Calculated properties

Calculations on ScHf2Ni4Ge2Si2 in No. 71 with r2SCAN yield a germanium 4s occupation number per atom of 1.3, a centroid of the occupied Ge 4s PDOS (EF = 0) of -9.32 eV, a germanium 4p occupation number per atom of 3.1, a centroid of the occupied Ge 4p PDOS (EF = 0) of -3.45 eV, a silicon 3p occupation number per atom of 3.2 and a centroid of the occupied Si 3p PDOS (EF = 0) of -4.03 eV.
With r2SCAN, we obtain for Y4P3Se in No. 139 an yttrium 4d occupation number per atom of 2.0, a phosphorus 3p occupation number per atom of 4.0, a centroid of the occupied P 3p PDOS (EF = 0) of -3.03 eV, a selenium 4p occupation number per atom of 4.6 and a centroid of the occupied Se 4p PDOS (EF = 0) of -4.83 eV.
With r2SCAN, we obtain for the iron chromium selenide FeCr2Se4 in No. 12 an iron 3d occupation number per atom of 6.4, a normalized first moment of the occupied Fe 3d projected density of states about the VBM of -3.33 eV, a chromium 3d occupation number per atom of 4.8, a normalized first moment of the occupied Cr 3d projected density of states about the VBM of -2.40 eV, a selenium 4p occupation number per atom of 4.7 and a normalized first moment of the occupied Se 4p projected density of states about the VBM of -3.32 eV.
With r2SCAN, we obtain for the V-Ni-Pt compound VNi4Pt3 in No. 139 a vanadium 3d occupation number per atom of 3.8, a centroid of the occupied V 3d PDOS (EF = 0) of -2.64 eV, a nickel 3d occupation number per atom of 8.8, a centroid of the occupied Ni 3d PDOS (EF = 0) of -1.99 eV, a platinum 5d occupation number per atom of 9.0 and a centroid of the occupied Pt 5d PDOS (EF = 0) of -3.99 eV.
With r2SCAN, we obtain for the calcium titanium oxide CaTi4O9 in No. 85 a titanium 3d occupation number per atom of 2.0, a normalized first moment of the occupied Ti 3d projected density of states about the VBM of -2.56 eV, an oxygen 2p occupation number per atom of 4.9 and a normalized first moment of the occupied O 2p projected density of states about the VBM of -2.02 eV.
With r2SCAN+U, we obtain for La2CoPtO6 in P21/c a platinum 5d occupation number per atom of 7.6, a normalized first moment of the occupied Pt 5d projected density of states about the VBM of -3.75 eV, an oxygen 2p occupation number per atom of 4.9 and a normalized first moment of the occupied O 2p projected density of states about the VBM of -3.14 eV.
Calculations on Sc2GeBr2 in R-3m with r2SCAN+rVV10 yield a scandium 3d occupation number per atom of 1.7, a normalized first moment of the occupied Sc 3d projected density of states about the VBM of -2.56 eV, a germanium 4s occupation number per atom of 1.4, a normalized first moment of the occupied Ge 4s projected density of states about the VBM of -8.23 eV, a germanium 4p occupation number per atom of 3.4 and a normalized first moment of the occupied Ge 4p projected density of states about the VBM of -1.72 eV.
With r2SCAN+rVV10, we obtain for SnSb4Se7 in No. 11 a tin 5s occupation number per atom of 1.9, a normalized first moment of the occupied Sn 5s projected density of states about the VBM of -5.71 eV, a tin 5p occupation number per atom of 1.8, an antimony 5s occupation number per atom of 1.9, a normalized first moment of the occupied Sb 5s projected density of states about the VBM of -8.81 eV and an antimony 5p occupation number per atom of 2.5.
Calculations on the lanthanum yttrium palladium silicide LaYPd4Si4 in No. 123 with r2SCAN yield a lanthanum 5d occupation number per atom of 2.2, a centroid of the occupied La 5d PDOS (EF = 0) of -2.62 eV, a lanthanum 4f occupation number per atom of 0.2, a centroid of the occupied La 4f PDOS (EF = 0) of -2.34 eV, an yttrium 4d occupation number per atom of 2.0 and a centroid of the occupied Y 4d PDOS (EF = 0) of -2.59 eV.
Calculations on the Y-Mn-Ir compound Y2MnIr3 in No. 194 with r2SCAN yield an yttrium 4d occupation number per atom of 2.2, a centroid of the occupied Y 4d PDOS (EF = 0) of -2.64 eV, a manganese 3d occupation number per atom of 5.6, a centroid of the occupied Mn 3d PDOS (EF = 0) of -2.82 eV, an iridium 5d occupation number per atom of 8.0 and a centroid of the occupied Ir 5d PDOS (EF = 0) of -2.83 eV.
With r2SCAN, we obtain for the Ca-Au compound Ca5Au3 in No. 140 a gold 5d occupation number per atom of 9.8 and a centroid of the occupied Au 5d PDOS (EF = 0) of -4.81 eV.
Calculations on the cesium potassium osmium oxide Cs3K2OsO6 in No. 12 with r2SCAN yield an oxygen 2p occupation number per atom of 5.0 and a centroid of the occupied O 2p PDOS (EF = 0) of -3.36 eV.
Calculations on K2ReI2Br4 in No. 12 with r2SCAN+rVV10 yield a bromine 4p occupation number per atom of 5.4 and a normalized first moment of the occupied Br 4p projected density of states about the VBM of -2.25 eV.
With r2SCAN, we obtain for the Ni-Cu-Zn-Al compound NiCuZnAl in No. 99 an aluminum 3p occupation number per atom of 2.7 and a centroid of the occupied Al 3p PDOS (EF = 0) of -4.49 eV.
With r2SCAN+U, we obtain for CeAc(BO3)2 in No. 15 an actinium 5f occupation number per atom of 0.4, a normalized first moment of the occupied Ac 5f projected density of states about the VBM of -4.80 eV, a boron 2p occupation number per atom of 1.0, a normalized first moment of the occupied B 2p projected density of states about the VBM of -6.63 eV, an oxygen 2p occupation number per atom of 4.8 and a normalized first moment of the occupied O 2p projected density of states about the VBM of -4.95 eV.
With r2SCAN+U+rVV10, we obtain for the rubidium sodium manganese iodide RbNa2MnI6 in No. 1 a rubidium 4p occupation number per atom of 6.0, a centroid of the occupied Rb 4p PDOS (EF = 0) of -10.11 eV, a manganese 3d occupation number per atom of 5.3, a centroid of the occupied Mn 3d PDOS (EF = 0) of -4.15 eV, an iodine 5p occupation number per atom of 5.5 and a centroid of the occupied I 5p PDOS (EF = 0) of -1.45 eV.